Computed values

| crystal | symmetry | case | method | remark | result |
|---|---|---|---|---|---|
| clean TiN(100) | - | N atom (in C9H17N2Zr; bonded to 2 C and Zr, and to Ti of the surface; one of 2 alike) of the adsorbed product of the step ZrCp(NMe2)3 → Zr(C5H5)(NMe2)2* + NMe2*, surface coverage 0.86 nm⁻² | r2SCAN+rVV10 | the program warned about the relaxation's electronic state; the product may have lower forms | bond distance R(N–C) 1.46 Å; bond distance R(N–Zr) 2.22 Å; nitrogen–titanium bond distance to the surface 2.25 Å; height above the topmost non-hydrogen atom of the adsorbate-free surface 2.2 Å |
| reaction Ru(acac)2(CO)2* + H* → Ru(acac)(CO)2* + Hacac* on Ru(10-11) | - | Hacac: acetylacetone (enol), acac: acetylacetonate | optB88-vdW//rev-vdW-DF2 | this method puts whole depositions too far uphill | reaction energy with each species adsorbed separately -0.44 eV |
| boron nitride | F-43m | zinc on the boron site, charge +1, spin 1, about C3v symmetry, nucleus: N with 3 B at 1.52 to 1.54 Å and 1 Zn at 1.83 Å, with the most spin, mean of 3 alike | HSE06 hybrid DFT | - | isotropic ¹⁴N hfcc 6.01 MHz; ¹⁴N dipolar HFCC A_dip (A∥ = A_iso + 2A_dip) 8.28 MHz; ¹⁴N NQCC 1.14 MHz; EFG asymmetry parameter η 0.39; N↑ − N↓ in the atom's Voronoi cell 0.301 electrons; spin-up minus spin-down s occupation in the atom's PAW sphere 0.009 electrons |
| gallium monophosphide | - | rhenium on the gallium site, spin magnetic moments of 0 and 1 μB in charge states 0 and -1, respectively | HSE06 hybrid DFT | such values missed their lab check | FWHM at 0 K of the luminescence from electron capture by a centre of charge 0 0.13 eV; FWHM at 0 K of the luminescence from hole capture by a centre of charge -1 0.14 eV |
| CaNiIn4 | Cmcm | - | DFT (PBEsol) | not checked against measurements | areal ballistic conductance for transport normal to the (001) plane 0.467 ×10¹⁵ S/m²; areal ballistic conductance for transport normal to the (100) plane 0.560 ×10¹⁵ S/m²; areal ballistic conductance for transport normal to the (010) plane 0.392 ×10¹⁵ S/m²; areal ballistic conductance for transport normal to the (110) plane 0.555 ×10¹⁵ S/m²; areal ballistic conductance for transport normal to the (101) plane 0.537 ×10¹⁵ S/m²; areal ballistic conductance for transport normal to the (011) plane 0.470 ×10¹⁵ S/m² |
| SiH2(NHtBu)2 adsorbed on GaN(0001), with NH2 on three in four of the top Ga atoms and NH3 on the rest | - | coverage 0.95 per nm², intact | rev-vdW-DF2//r2SCAN+rVV10 | not checked against measurements; the slab has an unscreened polarization field | adsorption energy, defined as E(adsorbate/surface) − E(surface) − E(free adsorbate) -0.68 eV |
| hydrogen interstitial close to the amorphous La2O3/amorphous HfO2 interface | - | site in a-La2O3 at 6.3 Å from interface no. 2, bound to 1 O in the +1 state and to 4 La in the -1 state | HSE06 hybrid DFT | one site in one model; a metastable level; the H stays a proton, with its electrons on the stack's own atoms; this method missed its lab check; includes rebonding | ε_vert(0→+1) − E_VBM(a-La2O3) 2.88 eV; structural relaxation energy after vertical charging, q = 0 to q = +1 1.16 eV; ΔQ between the relaxed geometries of charge states +1 and 0 3.7 amu^½ Å |
| SiO2(101) (α-cristobalite, 4.9 single silanols/nm²) | - | reaction Zr-O-H* + SiH3(NiPr2) → Zr-O-SiH3* + HNiPr2 (next cycle's ligand exchange; following O-H* + ZrCl4 → O-ZrCl3* + HCl and then O-ZrCl3* + H2O → O-ZrCl2(OH)* + HCl and then O-ZrCl2(OH)* + H2O → O-ZrCl(OH)2* + HCl and then O-ZrCl(OH)2* + H2O → O-Zr(OH)3* + HCl; the grafted Zr is bonded to one O and one OH of the surface), simulation cell of area 1.63 nm² | HSE06-D3(BJ)//r2SCAN+rVV10 | not checked against measurements | ΔE_ads of the pre-reaction complex (negative when bound) -0.98 eV; reaction energy after byproduct desorption, relative to the separated reactants -0.80 eV |
| 4H-SiC | P63mc | B on Si's site next to Sc on Si's site, 4H polytype, charge 0, on the Si site with 4 C at 1.88 to 1.89 Å, atom: B with 4 C at 1.61 to 1.84 Å, part of the defect | r2SCAN meta-GGA | - | ground-state partial charge on boron from Bader analysis 1.76 e |
| non-crystalline In-Zn oxide of metal composition In:Zn = 1:5 | - | Zn atom (bonded to 4 O at 1.92 to 2.07 Å), melt-quench model no. 3, without defects | r2SCAN meta-GGA | such values missed their lab check; a learned potential made the glass | ⁶⁷Zn quadrupole coupling constant (C_Q) 22.0 MHz; EFG asymmetry parameter η 0.42 |
| copper dialuminide | I4/mcm | random substitution of aluminum by phosphorus, 9% of Al sites, equivalent to 6.2 per 100 total lattice sites | r2SCAN on PBEsol geometries | - | approx. Cu share of PDOS(EF) 53 %; approx. Al share of PDOS(EF) 40 %; approx. P share of PDOS(EF) 7 % |
| N replacing O near the interface of an amorphous HfO2 layer on amorphous InGa3Zn2O8 | - | 5.5 Å from interface 1 in a-HfO2, coordinated by 4 Hf | HISS | one site in one model; includes a wider rearrangement of the stack; not converged with the cell's size; the same calculation in HSE06 missed its lab check | effective correlation energy U (negative for negative-U behavior), charge state +4 0.79 eV; effective correlation energy U (negative for negative-U behavior), charge state +3 -0.47 eV |
| non-crystalline Ga-Zn oxide of metal composition Ga:Zn = 1:5 | - | Ga atom (bonded to 4 O; 3.51 Å from the defect) at interstitial H (charge -1; as H on metal; nearest metals Zn at 1.6 Å, Zn at 1.7 Å, Ga at 3.3 Å, Zn at 3.4 Å and Zn at 3.5 Å) | r2SCAN meta-GGA | such values missed their lab check; a learned potential made the glass; usually not the lowest form at this charge; includes a lasting rearrangement of the glass | ⁷¹Ga C_Q 14.2 MHz; EFG asymmetry parameter η 0.50 |
| Cl_O defect in a-In-Ga-Zn-O with a cation ratio of In:Ga:Zn = 1:3:6 | - | site mean | r2SCAN meta-GGA | a learned potential made the glass; not checked against measurements; a lower hop is often missed; one hop doesn't show how mobile it is; the sites that gave a value needn't be typical | lowest barrier to a single site-to-site hop of Cl, q = +1 1.18 eV |
| gas-phase abstraction from RhH(PF3)4 by OH to form Rh(PF3)4 and H2O | - | - | ωB97X-D3(BJ) | - | ΔSr(T = 298 K, P = 1 bar) 24.2 J/(mol K); ZPE correction to ΔH_rxn 10.8 kJ/mol |
| a free-standing (010) film of 6 cation layers cut from polar orthorhombic (Pca21) Hf0.5Zr0.5O2 | - | polar axis c, Hf and Zr in alternate planes, with 2 × (O replaced by NH) on each face per 27 Å² cell | HSE06 on r2SCAN+rVV10 geometries | not checked against measurements; the bare film is only metastable; sensitive to the arrangement of H | ionisation energy change ΔIE from the bare film (bulk band-edge reference, two-face average) -1.59 eV |